With BEEF-vdW, we obtain for orthorhombic ordered Sr0.5Ca0.5NbO3 in Pmn2_1, No. 31 a mean density of states in a window of roughly ±0.4 eV centred on EF of 0.313 states/eV per atom.